First-principles data

LiSrB3S6 (Cc) | r2SCAN+rVV10 | 90th-percentile phonon energy weighted by contribution to ionic screening: 116 meV